First-principles data

crystal; symmetry; system; method; remark; result; expt.
KCo2Sb2; I4/mmm; -; r2SCAN meta-GGA; -; bulk modulus K 28 GPa; -
Re2IrAl2; I4/mmm; start: r²SCAN; G₀W₀@r2SCAN; -; "quasiparticle residue Z_F at the Fermi surface in G₀W₀ starting from r2SCAN 0.73; band narrowing at E_F from r2SCAN to G0W0 -5 %; width of the occupied bands in r²SCAN-based single-shot GW 11.54 eV"; -
BaCu2SnSe4; Ama2; -; r2SCAN+rVV10; -; max. principal κ_L (300 K, BTE, r2SCAN) 1.55 W/(m K); -
CuPdTe2; P-3m1; (01-11) surface; GGA-PBEsol; -; workfunction 4.85 eV; -
AgAs2; Pca2_1; -; Boltzmann equation in r2SCAN; -; "proportion of κ_L due to wave-like phonon tunnelling at 300 K (Boltzmann equation, r2SCAN) 20.86 %; ratio of κ_L in the most conductive direction to that in the least conductive at 300 K (Boltzmann transport, r²SCAN) 1.75; minimum over directions of the lattice thermal conductivity κ_l at 300 K from r2SCAN Boltzmann transport 0.47 W/(m K); average phonon broadening relative to mode frequency at 300 K from the BTE with the r2SCAN functional 4.19 %; average κ_L at 300 K (BTE, r2SCAN) 0.71 W/(m K)"; -
ZrAl3C3; P63/mmc; -; r2SCAN meta-GGA; -; enthalpy of formation -0.44 eV per atom; -
Mn2GaAlSi2; P4mm; (110) surface, no spin; r2SCAN meta-GGA; -; workfunction 4.36 eV; -
Sc3B4O; P6_3/mmc; -; r2SCAN meta-GGA; -; enthalpy of formation -1.51 eV per atom; -
YWN3; R3c; -; r2SCAN meta-GGA; -; enthalpy of formation -1.18 eV per atom; -
y-Y2Si2O7; -; -; r2SCAN meta-GGA; -; enthalpy of formation -3.50 eV per atom; -
CaInF3; R3m; -; at 0 K, r2SCAN; -; "largest linear electro-optic coefficient at constant strain 3.89 pm/V; maximum clamped n³r/ε (ε along the applied field) 2.03 pm/V; clamped n³r along the optimal direction 21.4 pm/V"; -
Sr3Mg3Mn2Pt4O18; C2/m; temperature: 300; r2SCAN meta-GGA; without scattering by spins; "max. principal κ_L (300 K, BTE, r2SCAN) 12.22 W/(m K); κ_L (avg., isotopically pure, 300 K, r2SCAN-BTE) 9.06 W/(m K); a-axis lattice thermal conductivity at 300 K (r2SCAN, phonon BTE) 12.22 W/(m K); phonon thermal conductivity along b at 300 K from r²SCAN Boltzmann transport calculations 11.93 W/(m K); r2SCAN BTE lattice thermal conductivity along c at 300 K 2.59 W/(m K)"; -
Ti2NbH7; P-3m1; -; r2SCAN meta-GGA; -; "mass density 4.84 g/cm^3; energy relative to competing phases 69 meV atom⁻¹; energy of cohesion 3.55 eV per atom; density of states at the Fermi energy 0.32 per eV per atom"; -
MgMoB4; P6/mmm; spin-orbit: if heavy; r2SCAN with the coupling to phonons; -; Sommerfeld coefficient γ (r2SCAN, SOC-corrected where applicable) 2.99 mJ/(mol K²); -
CaAl2O4; P63mc; -; r2SCAN meta-GGA; -; enthalpy of formation -3.14 eV per atom; CaAl2O4 (monoclinic, P21/c): formation enthalpy -2323 kJ/mol
LaAlN2; Pna21; -; DD-RSH-CAM with spin-orbit coupling; -; calculated energy band gap 3.22 eV; -